Simulation summary

compound, symmetry, theory, net magnetic moment [μB per atom]
ZrCrIr6, "P4/mmm, No. 123", r²SCAN, 0.16